DFT results

According to rMS-RPBEl, Ir$_{5}$FeV$_{4}$ (space group #123) (remark: doubtful: it includes the strain energy of another functional's geometry) has a formation energy of -0.46 eV/atom.
According to DFT (r2SCAN), Ni$_{3}$HfSi$_{4}$ (space group #6) (remark: doubtful: it includes the strain energy of another functional's geometry) has a formation energy of -0.42 eV/atom.
According to hybrid DFT (HSE06), VNa$_{2}$KO$_{4}$ (space group #121) has a formation energy of -2.26 eV/atom.
At the DFT (PBEsol) level, Hg$_{4}$S$_{2}$SeTe (space group #156) shows a formation energy of -0.14 eV/atom.
At the mBEEF level, Sr$_{4}$RaO$_{5}$ (space group #12) (remark: doubtful: it includes the strain energy of another functional's geometry) shows a formation energy of -2.88 eV/atom.
According to OFR2, Sn$_{4}$WS$_{8}$Se$_{2}$ (space group #156) (remark: doubtful: it includes the strain energy of another functional's geometry) has a formation energy of -0.45 eV/atom.
According to mBEEF, PtBa$_{4}$SeI$_{2}$ (space group #10) (remark: doubtful: it includes the strain energy of another functional's geometry) has a formation energy of -1.66 eV/atom.
According to hybrid DFT (HSE06), Pd$_{4}$NiSe (space group #12) (remark: doubtful: it includes the strain energy of another functional's geometry) has a formation energy of -0.09 eV/atom.